Simulation summary

trigonal K2ThBr6 (P-31m, No. 162), uniaxial strain ε = +2% along [11-20] | rVV10 | theoretical E_gap 3.77 eV